Formula  Case  Method  Remark  Result
HI on acac-precovered Ru(0001) (2.5 acac/nm²)  1.59 nm² cell, acac: acetylacetonate  rev-vdW-DF2  this method missed its lab check on clean surfaces; an adsorbed state may be short-lived; only a state on top of the layer, and a chemisorbed one may have been missed  binding energy to the surface (negative if bound) -0.50 eV
SiH3N(CH3)2 adsorbed on Co/Si-terminated CoSi(100) precovered with 1.9 (Cp) per nm²  1.56 nm² cell  r2SCAN+rVV10//rev-vdW-DF2  the same calculation in rev-vdW-DF2 missed its lab check on clean surfaces; it may split as it lands; the slab's lower magnetic state isn't used  binding energy to the surface (negative if bound) -2.15 eV
CH3CH2OH(ads) on Mo(110) with an initial EtCp coverage of 2.3 per nm²  in-plane cell area 1.75 nm²  optB88-vdW//rev-vdW-DF2  the same calculation in rev-vdW-DF2 missed its lab check on clean surfaces  binding energy to the surface (negative if bound) -0.58 eV
SiMe3(NMe2) adsorbed on bare amorphous HfO2  associative (non-dissociative) adsorption at 0.84 nm⁻²  r2SCAN+rVV10  not checked against measurements; one small patch, and a learned potential made the glass  ΔE_ads (negative means binding) -1.80 eV
Al(C2H5)2(acac) adsorbed on Al-terminated NiAl(100)  acac: acetylacetonate  RPBE//rev-vdW-DF2  the same calculation in rev-vdW-DF2 missed its lab check  binding energy to the surface (negative if bound) -1.12 eV; E_form using solid Al and CH4, H2O and H2 gases as references 6.60 eV